First-principles data

Q: What does r2SCAN give for the P–P complex (P$_{\mathrm{N}}$–P$_{\mathrm{N}}$) in wurtzite GaN (in the q = 0 charge state)?
A: The q$_{Bader}$(Ga) for one atom 1.5 Å from the defect center is 1.24 e, the avg. Bader charge (4 Ga sites, 2.7 Å from defect center) is 1.44 e, the q$_{Bader}$(N) for one atom 2.9 Å from the defect center is -1.60 e, the avg. Bader charge (2 Ga sites, 3.6 Å from defect center) is 1.63 e, the avg. Bader charge (2 Ga sites, 3.7 Å from defect center) is 1.43 e and the avg. Bader charge (6 N sites, 4.3 Å from defect center) is -1.61 e.

Task: estimate the r2SCAN result for the F–H complex (F$_{\mathrm{i}}$–H$_{\mathrm{i}}$) in ZnGaInO$_4$ in P2/m (Ga and Zn ordered in rows, charge 0, atom: Ga with 5 O at 1.90 to 2.08 Å and 1 F at 1.93 Å, 1.9 Å from the defect).
Answer: QTAIM atomic charge of Ga in the ground state 1.99 e and Δq$_{Bader}$(Ga) relative to the pristine bulk 0.06 e